DFT results

DFT-PBE run on YSc2N3 (Pmmm) finished: bulk elastic modulus = 181 GPa
DFT-PBEsol run on tetragonal Fe2PtNi3 (P4/mmm) finished: bulk elastic modulus = 225 GPa